PBEsol ΔSCF on r²SCAN+rVV10 geometries gives a surface Si atom (bonded to 3 N, and to F of the adsorbate; 0.3 Å below the adsorbate-free surface's top heavy atom) beside intact adsorbed CHF3 on bare β-Si3N4(0001) (coverage 0.67 per nm²) (remark: its lab check passed, but had no case like this; the surface is metastable, as it has a lower form; at best metastable, as a reacted form is lower) a core-level Si 2p3/2 binding energy (from the vacuum level of the adsorbate-free surface, calibrated to one measured line) of 107.41 eV and a core-level Si 2p3/2 binding-energy shift (relative to the substrate's own line) of 0.69 eV.